Simulation summary

DFT (r2SCAN) predicts that ordered Hf$_{0.5}$Ti$_{0.5}$O$_2$ [Pca2$_1$] has a shear modulus of elasticity of 88 GPa and a modulus of elasticity in tension of 228 GPa.
an index that was given by hand gives ordered Ga$_{0.5}$Al$_{0.5}$Sb [I$\bar{4}$2d] (gap: HSE06, wavelength: 365, period: 100, width: 30, height: 150) (remark: with an index that was given by hand) a wire-grid extinction ratio (ER) at λ = 365 nm of 57.3 dB, an optical transmission through the wire-grid polarizer (WGP) at 365 nm of 59 %, a n (film, λ = 365 nm) of 3.89 and a thin-film extinction coefficient (k) at λ = 365 nm of 2.48.
DFT (r2SCAN) predicts that the Ca$_{11}$Fe$_2$N$_{10}$ (11$\bar{2}$) surface [Cm] (remark: may be polar) has a γ$_{surf}$ of 0.86 J/m2.
DFT (r2SCAN) predicts that L12 Fe3Al [Pm-3m] has a mean atomic volume of 12.1 A^3/atom.
DFT (PBEsol) predicts that the (110) surface of BiSF [P4/nmm] has a γ$_{surf}$ of 0.46 J/m2.
hybrid DFT (HSE06) gives CuGaGeSiAsP$_3$ [P1] a mean atomic volume of 19.6 A^3/atom.
isotropic Eliashberg theory in r²SCAN gives Ru2B3 [P63/mmc] (spin-orbit: if heavy) a superconducting critical temperature T$_c$ (isotropic Migdal–Eliashberg, r2SCAN, with any spin–orbit coupling correction) of 0.0 K.
HSE06 with spin-orbit coupling predicts that K$_2$CdPb [Cmcm] has a valley splitting at the valence band maximum (HSE06) of 0.000 meV.
vdW-DF-cx gives ReTcSe$_2$S$_2$ [P$\bar{1}$] a formation enthalpy of -0.53 eV/atom.
DFT (r2SCAN) gives ZnHfF$_6$ [R$\bar{3}$] a magnetization M of 0.00 Bohr magnetons per atom.
DFT (r2SCAN) predicts that Pb$_4$Sb$_3$ [R$\bar{3}$m] has a current spin polarisation (positive for majority spin) of 0.00 %, a minimum directional plasma frequency of 3.35 eV, a largest plasma energy ħω_p along any direction of 5.09 eV, a product of bulk resistivity and electron mean free path of 20.5 10⁻¹⁶ Ω m², a ρ × λ (best axis) of 17.4 10⁻¹⁶ Ω m² and a ρ$_{0λ}$ along the worst transport axis of 31.8 10⁻¹⁶ Ω m².
DFT (r2SCAN) gives palladium(IV) oxide [P4$_2$/mnm] (remark: the magnetic order is undecided) a magnetization M of 0.05 Bohr magnetons per atom.
r²SCAN+U gives ErCuO2 [P63/mmc] a shear modulus of elasticity of 38 GPa and a modulus of elasticity in tension of 104 GPa.
HSE06, on the structure from r²SCAN+U predicts that potassium monoferrite [Pna2$_1$] has a high-frequency dielectric constant ε$_∞$ of 3.46.
Eliashberg theory (on r²SCAN's linear response, with PBEsol's spin-orbit correction) gives Pt$_2$Te$_3$ [P6$_3$/mmc] (spin-orbit: if heavy) a superconducting transition temperature from isotropic Eliashberg theory of 2.5 K, an anisotropic Migdal–Eliashberg critical temperature T$_c$ (r²SCAN, SOC-corrected where applicable) of 2.6 K, a λ$_e$-ph of 0.70, a r2SCAN logarithmically averaged phonon energy ħω_log, with the spin-orbit coupling correction if any of 8.9 meV, a linear specific heat coefficient γ$_{el}$ (r2SCAN, incl. any SOC correction) of 11.97 mJ/(mol K²) and a defect-free London length λ$_L$ calculated with r2SCAN, including the spin-orbit correction if any of 72 nm.
r²SCANh, of the electrons alone, at long wavelengths gives trimagnesium diphosphide [P$\bar{3}$m1] a Δn of 0.119 and an optical refractive index of 2.741.